First-principles data

Al3Sc (Pm-3m, cubic), Re solute, element-rich limits at μ_i = μ_i(pure element) or where a vacancy formation energy reaches zero, other compounds neglected by PBEsol on r²SCAN geometries (remark: the same calculation in r2SCAN missed its lab check) -> equilibrium activation energy for diffusion by the Al vacancy mechanism, relative to its most stable site (Al-rich limit) 3.90 eV, equilibrium activation energy Q for diffusion via Al vacancies in the Sc-rich limit, measured from its lowest-energy site 3.27 eV